Computed values

DFT-r2SCAN gives Ni12Ga3Sn [P4/mmm] a mean Bader charge (Ni) of -0.16 e, a mean Bader charge (Ga) of 0.45 e and a mean Bader charge (Sn) of 0.60 e.
DFT-r2SCAN gives potassium plumbite [#2] a mean Bader charge (K) of 0.81 e, a mean Bader charge (Pb) of 0.98 e and a mean Bader charge (O) of -1.30 e.
DFT-r2SCAN gives Zr4V3WFe4 [#38] a mean Bader charge (Zr) of 1.25 e, a mean Bader charge (V) of 0.13 e, a mean Bader charge (W) of -1.59 e and a mean Bader charge (Fe) of -0.95 e.
DFT-r2SCAN gives CuGeAs2 [#122] a mean Bader charge (Cu) of 0.22 e, a mean Bader charge (Ge) of 0.45 e and a mean Bader charge (As) of -0.34 e.
DFT-r2SCAN gives YCu3Te3 [#148] a mean Bader charge (Y) of 1.80 e, a mean Bader charge (Cu) of 0.22 e and a mean Bader charge (Te) of -0.82 e.
DFT-r2SCAN predicts that Zr4Ni3Al16 [#123] has a mean Bader charge (Zr) of 1.01 e, a mean Bader charge (Ni) of -3.32 e and a mean Bader charge (Al) of 0.37 e.
DFT-r2SCAN gives Pd3Cu2Zn [#164] a mean Bader charge (Pd) of -0.33 e, a mean Bader charge (Cu) of 0.23 e and a mean Bader charge (Zn) of 0.52 e.
DFT-r2SCAN predicts that Ir2AuSn4 [#166] has a mean Bader charge (Ir) of -1.22 e, a mean Bader charge (Au) of -0.63 e and a mean Bader charge (Sn) of 0.77 e.
DFT-r2SCAN predicts that Hf3Ti7Ga3Sb3 [#189] has a mean Bader charge (Hf) of 0.92 e, a mean Bader charge (Ti) of 1.04 e, a mean Bader charge (Ga) of -1.59 e and a mean Bader charge (Sb) of -1.76 e.
DFT-r2SCAN predicts that Sc3HfIn [#11] has a mean Bader charge (Sc) of 1.06 e, a mean Bader charge (Hf) of -1.06 e and a mean Bader charge (In) of -2.13 e.
DFT-r2SCAN gives PdSn4 [#125] a mean Bader charge (Pd) of -0.79 e and a mean Bader charge (Sn) of 0.20 e.
DFT-r2SCAN predicts that CeRh2B2C [#139] has a mean Bader charge (Ce) of 1.75 e, a mean Bader charge (Rh) of -0.46 e, a mean Bader charge (B) of 0.74 e and a mean Bader charge (C) of -2.30 e.